Calculated properties

With MS-PBEl, we obtain for Pb6SSe3Te2 (C2/m) (remark: doubtful: it includes the strain energy of another functional's geometry) a formation energy of -0.43 eV/atom.
With r2SCAN meta-GGA, we obtain for BaSrCaFeO6 (F-43m) an a-axis length of 8.140 Å, a crystallographic density D_x of 5.133 g/cm3 and a ⟨d_NN⟩ of 2.084 Å.
With DFT (PBEsol), we obtain for gallium aluminum nitride (GaAlN2) (R3m) a cell volume per atom of 10.9 Å³ per atom.
With PET-MAD-S 1.6 (machine-learned potential), we obtain for TiSi3C4 (P3m1) a lowest zone-center optical phonon frequency (negative if imaginary) of 137.6 cm^-1.